Bi2Te2Se, sheet, +1.6% biaxial strain in its plane | PBEsol (remark: without LO-TO splitting) | highest zone-center phonon frequency 154 cm⁻¹